Simulation summary

We ran SevenNet-l3i5 (machine-learned potential) on HfMoSi2C4 (space group P3m1) (+1% biaxial strain in the (0001) plane) (remark: without LO-TO splitting) and found that its highest-frequency Γ mode without LO–TO splitting is 864 1/cm.
We ran PET-OMAD-S (machine-learned potential) on tetragonal TiNb2Mo5 (space group No. 139) and found that its lowest optical-branch frequency at the BZ center (negative for an imaginary mode) is 162.9 1/cm.
When rhombohedral ordered Mg0.5Hg0.5Te (space group No. 160) is calculated with revM06, the theoretical smallest direct gap is 2.510 eV.
We ran OFR2 on hexagonal Zr3Pt2LiZn3 (space group No. 189) (remark: doubtful: it includes the strain energy of another functional's geometry) and found that its enthalpy of formation is -0.63 eV/atom.
When orthorhombic ordered PbS0.25Se0.5Te0.25 (space group No. 65) is calculated with DFT-LDA, the bulk modulus B_0 is 57 GPa.
When β-SeO2 (-1.6% (001) biaxial strain) is calculated with PBE0, the theoretical smallest direct gap is 6.240 eV.
We ran MS1 on monoclinic KAgSbCl6 (space group No. 5) (remark: doubtful: the average over energy may be far from the value at the Fermi level itself, and can even change the other way) and found that its DOS within ~0.2 eV of E_F is 0.604 states/eV per atom.
When CaF2-type PtGa2 is calculated with HSE06 hybrid DFT (remark: without LO-TO splitting), the highest-frequency Γ mode without LO–TO splitting is 168 1/cm.